| Formula | Space group | Functional | Result |
|---|---|---|---|
| CdCl2 | Pnnm | r2SCAN+rVV10 | highest vibration at Γ, without the longitudinal shift 285 cm⁻¹; frequency of the strongest Raman line 198 cm⁻¹; scattering efficiency of the strongest Raman line above 50 cm⁻¹ 142.3 10⁻⁹ per cm and steradian; scattering efficiency of all the Raman lines above 50 cm⁻¹, longitudinal ones aside 283.0 10⁻⁹ per cm and steradian; share of the strongest Raman line in the area of all above 50 cm⁻¹, longitudinal ones aside 50 % |
| Ga2OF2 | C2/c | r2SCAN+rVV10 | highest vibration at Γ, without the longitudinal shift 883 cm⁻¹; strongest Raman line between 120 and 400 cm⁻¹ 245 cm⁻¹; scattering efficiency of the strongest Raman line between 120 and 400 cm⁻¹ 111.5 10⁻⁹ per cm and steradian; scattering efficiency of all the Raman lines between 120 and 400 cm⁻¹, longitudinal ones aside 299.9 10⁻⁹ per cm and steradian; share of the strongest Raman line between 120 and 400 cm⁻¹ in the spectrum's area 21 % |